CaO<sub>6</sub>SiTe (space group P-6c2) / r2SCAN+D3(BJ)-ATM / formation energy from the elements -2.3 eV atom⁻¹
K2HgF5 (space group P4/mmm) / HSE / formation energy from the elements -1.9 eV atom⁻¹
AgI<sub>4</sub>In (space group I-4) / PBEsol+D3 / formation energy from the elements -0.8 eV atom⁻¹
Ge<sub>2</sub>LuNbO<sub>8</sub> (space group I-4) / rMS-RPBEl / formation energy from the elements -2.2 eV atom⁻¹
CdNa<sub>2</sub>S<sub>4</sub>Sn (space group I-4) / LDA (remark: doubtful: it includes the strain energy of another functional's geometry) / formation energy from the elements -0.8 eV atom⁻¹
Pd<sub>2</sub>S<sub>3</sub>Se (space group P-3m1) / LDA (remark: doubtful: it includes the strain energy of another functional's geometry) / formation energy from the elements -0.4 eV atom⁻¹
Sb<sub>2</sub>Sc<sub>3</sub>Se (space group P-3m1) / GGA-PBEsol / formation energy from the elements -1.2 eV atom⁻¹
AuInTe<sub>4</sub> (space group C2/m) / PET-OMat-S (machine-learned potential) / formation energy from the elements -0.1 eV atom⁻¹
HgMg<sub>3</sub>Te<sub>8</sub>Zn<sub>4</sub> (space group P3m1) / HSE (remark: doubtful: it includes the strain energy of another functional's geometry) / formation energy from the elements -0.7 eV atom⁻¹
CdNbPt<sub>2</sub> (space group P4/mmm) / LDA / formation energy from the elements -0.6 eV atom⁻¹
Cs<sub>4</sub>SeTe (space group R-3m) / r²SCAN / formation energy from the elements -1.3 eV atom⁻¹
H<sub>2</sub>PdSr (space group R-3m) / GGA-PBEsol / formation energy from the elements -0.5 eV atom⁻¹
Y2ScRh3 (space group P4/mmm) / WC (remark: doubtful: it includes the strain energy of another functional's geometry) / formation energy from the elements -0.9 eV atom⁻¹
AsCa<sub>2</sub>Cu<sub>2</sub>Sb (space group P-6m2) / r2SCAN+D3(BJ) / formation energy from the elements -0.8 eV atom⁻¹
CFLaN<sub>2</sub> (space group P2<sub>1</sub>/m) / GGA-PBEsol / formation energy from the elements -1.7 eV atom⁻¹
Hf2CrPd (space group Fm-3m) / PET-OMat-S (machine-learned potential) / formation energy from the elements -0.2 eV atom⁻¹